N_S + V_S (same atomic plane) in a free-standing 2H-MoS2 ML / rev-vdW-DF2 (remark: a lower bound, as the guest's own compounds aren't counted; not checked against measurements) / formation energy in charge state 0, Mo-rich conditions, with N in equilibrium with N2 gas 1.89 eV / formation energy in charge state 0, S-rich conditions, with N in equilibrium with N2 gas 4.57 eV